Calculated properties

Crystal	Space group	Case	Theory	Remark	Work function [eV]
TiTcCoSn(110) surface	F-43m	8.7 Å thin film	DFT (r2SCAN)	-	4.35
ZrMn2B2	I4/mmm	(100) surface, 8.4 Å film	HISS	doubtful	4.20